First-principles data

Calculations on MnFe₂Co₄Pt₂ in P3m1 (-2% biaxial strain parallel to (0001)) with PBEsol+DMFT yield a maximum long-time d-shell magnetic moment in the paramagnetic phase of 2.059 μB and a largest instantaneous d-electron local moment of 2.758 μB.